{"compound": "YScAl₄", "space_group": "#216", "system": "(110) surface plane, terminated by a half layer of Al, with YScAl₂ beneath", "method": "r²SCAN", "specific surface energy [J/m2]": 1.4}
{"compound": "hafnon (hafnium silicate)", "system": "pair made of a Si antisite on the Hf site and a Si antisite on the Hf site (Si_Hf–Si_Hf)", "method": "HSE", "defect magnetic moment μ in the q = +3 state [Bohr magnetons]": 3, "defect magnetic moment μ in the q = +2 state [Bohr magnetons]": 2, "defect magnetic moment μ in the q = +1 state [Bohr magnetons]": 1, "defect magnetic moment μ in the q = 0 state [Bohr magnetons]": 0, "defect magnetic moment μ in the q = -2 state [Bohr magnetons]": 0}
{"compound": "monoclinic hafnium oxide", "space_group": "#14", "system": "pair made of an Al-on-Hf substitution and a Ta-on-Hf substitution (Al_Hf–Ta_Hf)", "method": "HSE", "remark": "shallow levels aren't counted", "lower limit of the stable charge-state range [e]": -2}
{"compound": "tantalum dihydride", "space_group": "#225", "system": "(111) surface plane, H-terminated, with Ta beneath", "method": "r²SCAN", "work function [eV]": 4.0}
{"compound": "SrNbO₃", "space_group": "#62", "system": "(010) surface plane, SrO-terminated, with O beneath and, on the other side, O-terminated, with Nb beneath", "method": "r²SCAN", "surface energy averaged over both terminations [J/m2]": 1.31, "average tensile surface stress (τ11 + τ22)/2 [N/m]": 1.6}
{"compound": "ScMgGa₂", "space_group": "#123", "system": "(110) surface plane, ScMg-terminated, with 2 Ga beneath", "method": "r²SCAN", "work function [eV]": 3.5}
{"compound": "Rb₂Pb₄O₇", "space_group": "#2", "system": "(001) surface plane, Pb-terminated, with Pb and O beneath", "method": "r²SCAN", "specific surface energy [J/m2]": 0.5}
{"compound": "Ag2InGaSe4", "space_group": "I-4", "system": "In on Ag's site, site 2a at 0 0 0, in the growth that favours it most", "method": "r2SCAN+rVV10 with HSE06 band edges", "remark": "further charges may be stable", "defect formation energy E^f for a mid-gap Fermi level [eV]": 0.44}